With hybrid DFT (HSE06), we obtain for CdZn2MgCa [I-4m2] a lowest optical phonon at the zone centre (negative if imaginary) of 91.51 cm⁻¹.

With DFT (r2SCAN), we obtain for Sc2ZnGeN4 [Pm] a lowest optical phonon at the zone centre (negative if imaginary) of 117.8 cm⁻¹, a mean electronic relative permittivity of 6.193 and a long-wavelength refractive index (mean over directions) of 2.489.

Calculations on SnGe3 [Cmcm] with DFT (PBEsol) (remark: metallic, and in good metals electrons carry most of the heat; the lattice part leaves out scattering by electrons, so may be too high) yield a lowest optical phonon at the zone centre (negative if imaginary) of 43.94 cm⁻¹, a mean lattice thermal conductivity at 300 K of 22.52 W/(m K) and a mean lattice thermal conductivity at 300 K with a single isotope of each element of 24.19 W/(m K).

With DFT (PBEsol), we obtain for SnHfPb2O6 [Imm2] a lowest optical phonon at the zone centre (negative if imaginary) of -44.47 cm⁻¹, a mean electronic relative permittivity of 5.756 and a long-wavelength refractive index (mean over directions) of 2.399.

With PET-OMat-S (machine-learned potential), we obtain for epsilon1-copper germanide [Pmmn] (biaxially strained by +0.75% in the (001) plane) a lowest optical phonon at the zone centre (negative if imaginary) of 99.93 cm⁻¹.

Calculations on PdNb5 [Cmmm] with MACE-MPA-0 (machine-learned potential) yield a lowest optical phonon at the zone centre (negative if imaginary) of 99.99 cm⁻¹.

With DFT (r2SCAN), we obtain for Hg2AgBSe4 [I-4] a lowest optical phonon at the zone centre (negative if imaginary) of 13.55 cm⁻¹.

With DFT (PBEsol), we obtain for Pb2TeCl2 [P-3m1] a lowest optical phonon at the zone centre (negative if imaginary) of 45.37 cm⁻¹, a mean electronic relative permittivity of 8.923, a mean lattice thermal conductivity at 300 K of 0.645 W/(m K), a lattice thermal conductivity across the c axis at 300 K of 0.721 W/(m K), a lattice thermal conductivity along the c axis at 300 K of 0.494 W/(m K) and a mean lattice thermal conductivity at 300 K with a single isotope of each element of 0.645 W/(m K).

With DFT (r2SCAN), we obtain for Al3Ni5 [Cmmm] (biaxially strained by -1% in the (100) plane) a lowest optical phonon at the zone centre (negative if imaginary) of 133.1 cm⁻¹.

With DFT (PBEsol), we obtain for Zn2CdMgS4 [P-42m] a lowest optical phonon at the zone centre (negative if imaginary) of 67.85 cm⁻¹, a mean electronic relative permittivity of 5.612, a long-wavelength refractive index (mean over directions) of 2.369 and a birefringence (extraordinary less ordinary index) of 0.002.

Calculations on Mg2Cd3STe4 [Imm2] with DFT (r2SCAN) yield a lowest optical phonon at the zone centre (negative if imaginary) of 30.50 cm⁻¹, a mean lattice thermal conductivity at 300 K of 4.403 W/(m K) and a mean lattice thermal conductivity at 300 K with a single isotope of each element of 4.488 W/(m K).

With DFT (PBEsol), we obtain for IrLaAs [I4_1md] (biaxially strained by -2% in the (100) plane) a lowest optical phonon at the zone centre (negative if imaginary) of 52.45 cm⁻¹.